{"formula": "LaFeAl3", "sg": "Pm-3m", "xc": "r²SCAN", "shortest Fe–Al bond length [angstrom]": 2.29, "shortest La–Al bond length [angstrom]": 3.24}
{"formula": "Ta₃Nb₄Mo", "sg": "P4/mmm", "xc": "r²SCAN", "computed Eg [eV]": 0.00}
{"formula": "Mg₂Au₃Al₂", "sg": "C2/m", "xc": "r²SCAN", "remark": "metallic, and in good metals electrons carry most of the heat", "B/G": 3.88, "longitudinal elastic wave velocity (vl) [km/s]": 3.67, "shear sound velocity [km/s]": 1.61, "Debye velocity [km/s]": 1.82, "θD [K]": 206, "κph,min [W/(m K)]": 0.56}
{"formula": "Ca₂RhIrO₆", "sg": "C2/m", "xc": "r²SCAN", "Rh magnetic moment [μ_B]": 0.35, "Ir magnetic moment [μ_B]": 0.57}
{"formula": "TaW3", "sg": "P2/m", "xc": "r²SCAN", "N(EF) including spin-orbit coupling [per eV per atom]": 0.34, "atomisation energy per atom including spin-orbit effects [eV per atom]": 7.66}
{"formula": "CsBiBrF₃", "sg": "C2/m", "xc": "r²SCAN", "density-of-states mass of conduction electrons [m_0]": 1.3, "effective conduction band density of states (300 K) [per cm³]": 3.9e+19, "splitting between the lowest and second-lowest conduction bands [eV]": 0.87, "mh [m_0]": 4.3, "mh* (DOS) [m_0]": 6.7, "valence-band effective DOS at room temperature [per cm³]": 4.3e+20}
{"formula": "Ag₂Au", "sg": "C2/m", "xc": "r²SCAN", "CIE 1976 lightness": 94, "color coordinate a*": -7, "CIELAB b* (+ yellow, − blue)": 24, "chroma (C*ab)": 26}
{"formula": "Re3B", "sg": "Cmcm", "xc": "r²SCAN", "unscreened free-carrier plasma energy ħω_p [eV]": 5.19, "lowest principal unscreened plasma frequency [eV]": 4.00, "αs (opaque sample) [%]": 37, "fraction of daylight transmitted by a 10-nm-thick film [%]": 14, "width of the hyperbolic region [eV]": 0.00, "mean interband ε″ (800–2500 nm)": 49}
{"formula": "LaCu₄Ag", "sg": "F4̄3m", "xc": "r²SCAN", "La 5d electron count per atom (filled states)": 2.9, "mean energy of the filled lanthanum 5d states measured from the Fermi level [eV]": -2.63, "La 4f electron count per atom (filled states)": 0.2, "mean energy of the filled lanthanum 4f states measured from the Fermi level [eV]": -2.42, "Cu 3d electron count per atom (filled states)": 9.7, "mean energy of the filled copper 3d states measured from the Fermi level [eV]": -3.01}
{"formula": "Mo₂Rh₉Cu", "sg": "P4/mmm", "xc": "r²SCAN", "interband part of Im ε(ω) at a photon energy of 3 eV": 23, "interband part of Im ε(ω) at a photon energy of 5 eV": 6.0}
{"formula": "Sr2CePaAs4", "sg": "P2/m", "xc": "HSE", "computed lowest direct bandgap [eV]": 0.76}
{"formula": "La₃Rh", "sg": "Cmcm", "xc": "r²SCAN", "mean atomic volume [Å3/atom]": 31.7}
{"formula": "full-Heusler Fe2TaAl", "sg": "Fm-3m", "xc": "r²SCAN", "G [GPa]": 162, "Young modulus [GPa]": 397, "Poisson ratio (ν)": 0.22, "crystallographic density Dx [g/cc]": 10.5, "bulk modulus under hydrostatic loading [GPa]": 239, "universal anisotropic index": 0.00}
{"formula": "Sr₂SiSe₄", "sg": "Ama2", "xc": "r2SCAN+rVV10", "stiffness coefficient c44 [GPa]": 19.2, "stiffness coefficient c55 [GPa]": 18.4, "stiffness coefficient c66 [GPa]": 18.0}
{"formula": "Ce₂US₅", "sg": "Pnma", "xc": "r²SCAN", "abs(m_spin) on Ce (SOC) [μ_B]": 0.98, "abs(m_spin) on U (SOC) [μ_B]": 1.74, "total spin moment (SOC included) [μB per formula unit]": 3.86}
{"formula": "Rb₃Sr₂NpS₆", "sg": "C2/m", "xc": "HSE", "computed Eg [eV]": 1.98}